First-principles data

| formula | symmetry | functional | remark | energy of mixing from SrS and SrTe in the Fm-3m structure [meV/atom] |
|---|---|---|---|---|
| SSr2Te | P4/mmm | hybrid DFT (HSE06) | doubtful: it includes the strain energy of another functional's geometry | 104.0 |